Computed values

compound, space group, functional, result
EuHfRh2, "P4/mmm, tetragonal", r2SCAN, "sizes of spin moments (with spin-orbit coupling, Eu) 6.76 μB; net spin moment (with spin-orbit coupling) 6.88 μB per formula unit"
VPdPt2, "P4/mmm, tetragonal", r2SCAN, "sizes of spin moments (with spin-orbit coupling, V) 1.63 μB; sizes of spin moments (with spin-orbit coupling, Pt) 0.15 μB; net spin moment (with spin-orbit coupling) 1.35 μB per formula unit"
VCoRuIr, "Pmmm, orthorhombic", r2SCAN, "sizes of spin moments (with spin-orbit coupling, Co) 1.24 μB"
CsAg2PuBr6, "P-1, triclinic", r2SCAN+U, "sizes of spin moments (with spin-orbit coupling, Pu) 4.65 μB; net spin moment (with spin-orbit coupling) 4.85 μB per formula unit"
Cs2AgHgCl6, "I4/mmm, tetragonal", r2SCAN+rVV10, "sizes of spin moments (with spin-orbit coupling, Ag) 0.28 μB"
HfV2Mo, "Immm, orthorhombic", r2SCAN, "sizes of spin moments (with spin-orbit coupling, V) 1.29 μB; sizes of spin moments (with spin-orbit coupling, Mo) 0.41 μB"
TlFe2Se2, Cmcm, r2SCAN, "sizes of spin moments (with spin-orbit coupling, Fe) 3.03 μB"
YbIrSb, Pnma, r2SCAN, "sizes of spin moments (with spin-orbit coupling, Yb) 0.19 μB; net spin moment (with spin-orbit coupling) 0.19 μB per formula unit"
(NH4)2ReCl6, "Fm-3m, cubic", r2SCAN+rVV10, "sizes of spin moments (with spin-orbit coupling, Re) 1.78 μB"
CsPb2PuO6, "R3, rhombohedral", r2SCAN, "sizes of spin moments (with spin-orbit coupling, Pu) 1.10 μB"
Ta3VMoSe10, "R3m, rhombohedral", r2SCAN+rVV10, "sizes of spin moments (with spin-orbit coupling, Ta) 0.07 μB; sizes of spin moments (with spin-orbit coupling, V) 1.10 μB; net spin moment (with spin-orbit coupling) 1.43 μB per formula unit"
Bi2ZnMnO6, "R3, rhombohedral", r2SCAN+U, "sizes of spin moments (with spin-orbit coupling, Mn) 2.62 μB"
BiCrBO5, C2/c, r2SCAN+U, "sizes of spin moments (with spin-orbit coupling, Cr) 1.84 μB; net spin moment (with spin-orbit coupling) 2.00 μB per formula unit"
TaNbSe4, "P-6m2, hexagonal", r2SCAN+rVV10, "sizes of spin moments (with spin-orbit coupling, Ta) 0.41 μB; sizes of spin moments (with spin-orbit coupling, Nb) 0.53 μB; net spin moment (with spin-orbit coupling) 1.66 μB per formula unit"
YbBi2O4Br, P4/mmm, r2SCAN, "sizes of spin moments (with spin-orbit coupling, Yb) 0.84 μB"
Eu2Pt4AlSi3, "P-4m2, tetragonal", r2SCAN, "sizes of spin moments (with spin-orbit coupling, Eu) 6.67 μB"